According to r²SCAN shifted to the HSE06 gap, KTlBaF6 (P-31c) has a refractive index at 589 nm (across c) of 1.49 and a refractive index at 589 nm (along c) of 1.47.
According to r²SCAN shifted to the HSE06 gap, Na2CaRuO4 (Imma) has a refractive index at 589 nm (along a) of 2.22, a refractive index at 589 nm (along b) of 2.01 and a refractive index at 589 nm (along c) of 2.26.